Calculations on Rb2Mo3O9(TeO3) in R3 with r²SCAN yield a volume of 16.4 Å³/atom.